First-principles data

| formula | case | theory | remark | result |
|---|---|---|---|---|
| MoCl5(ads) → MoCl4(ads) + Cl(ads) on Mo(321) at an Al precoverage of 5.4 nm⁻² | slab cell with a surface area of 1.11 nm² | harmonic transition-state theory on rev-vdW-DF2 | this method missed its lab check on clean surfaces' barriers; may be too fast, as any rise to the separated fragments isn't counted | base-10 logarithm of the reactive sticking coefficient at 300 °C 0.0 |
| elementary step SiH3Cl* → SiH3* + Cl* on the Ni/Si-terminated NiSi(111) surface precovered by 1.9 Me-amd nm⁻² | 1.54 nm² cell, Me-amd: N,N'-dimethylacetamidinate | harmonic transition-state theory on r2SCAN+rVV10//rev-vdW-DF2 | the same calculation in rev-vdW-DF2 missed its lab check on clean surfaces' barriers; the saddle has no imaginary mode on a rigid slab; the layer rearranges into a higher form than its reference, and a lower one may exist; the search may have missed a lower arrangement of the layer; a lower path, on which other bonds change too, may exist; the barrier may be too low, as DFT didn't follow the whole path; getting through the layer probably has a higher barrier | log10(sr) at 300 °C, with sr the reactive sticking coefficient without blocking by the layer -3.7 |
| the reaction Al(CH3)3* → Al(CH3)2* + CH3* on Ru(0001) precovered with 5.9 Cl per nm² | 1.02 nm² cell | harmonic transition-state theory on RPBE//rev-vdW-DF2 | may be too fast, as any rise to the separated fragments isn't counted | log10(sr) at 300 °C, with sr the reactive sticking coefficient without blocking by the layer -12.4 |
| CH3CH(CH3)OH* dissociation to CH3C(CH3)OH* and H* on the Rh(111) surface at a Cp precoverage of 1.9 nm⁻² | slab cell with a surface area of 1.57 nm² | harmonic transition-state theory on optB88-vdW//rev-vdW-DF2 | the same calculation in rev-vdW-DF2 missed its lab check on clean surfaces' barriers; any barrier to entering the layer is left out; may be too fast, as any rise to the separated fragments isn't counted | log10(sr) at 300 °C, with sr the reactive sticking coefficient without blocking by the layer -3.1 |